Q: What does optB88-vdW//rev-vdW-DF2 give for Ru(C2H5)Cp(CO)2 adsorbed on Ru(10-15) precovered with 8.9 CO per nm² (1.69 nm² cell) (remark: the same calculation in rev-vdW-DF2 missed its lab check on clean surfaces; it binds differently on the clean surface)?
A: The change in adsorption energy from the clean surface (positive if weaker) is 1.26 eV.